Zr_i in amorphous Si₃N₄, in the +1 charge state, mean over the most stable site of each cell
functional: DFT-r2SCAN
remark: this method missed its lab check; a learned potential made the glass; the guest binds to a flaw of the glass in some cells; an electronic state is unsure
shortest interatomic distance from Zr: 2.13 Å

Si (space group Fd-3m), interstitial Zr at the perfect screw dislocation, Burgers vector 1/2⟨110⟩, line along ⟨110⟩, core structure: glide set, reconstructed with a double period, one defect per 15.4 Å of line
functional: DFT-r2SCAN
nearest-neighbor distance of Zr at the dislocation core, charge state 0: 2.61 Å
Loewdin partial charge of the zirconium atom at the dislocation core, for overall defect charge 0: 0.48 e
core-centre distance of the minimum-energy site, charge 0: 1.8 Å
ΔV/V (Voronoi) of its most favorable site in the clean core (q = 0): 2.9 %